wurtzite AlSb (P63mc, hexagonal), ε_biax = -1.5% in the (0001) plane by r2SCAN -> calculated direct band gap 1.609 eV [observed: AlSb (F-43m): smallest direct gap 2.22 eV (single crystal, 300 K, p-type, electroreflectance)]